Calculated properties

Formula, Space group, Method, Result, observed
BeSiO3, C2/c, DFT (r2SCAN), atomic volume 9.9 Å³/atom, -
LaI2 (lanthanum diiodide), P-3m1, vdW-DF-cx, net magnetic moment μ 0.00 μB per atom, -
K2PdBr6 (potassium hexabromopalladate(IV)), Fm-3m, hybrid DFT (HSE06), theoretical E_g 1.31 eV, -
BaLaMn2O6, R-3, PBE+U, maximum local magnetic moment 4.01 μ_B; μ_0M 0.35 T; energy by which FM order is favored over the best competing order -11 meV per magnetic atom, "BaLaMn2O6 (A-site ordered perovskite, tetragonal, P4/mmm): saturation moment per atom 0.6 μB (in 5 T field, magnetization)"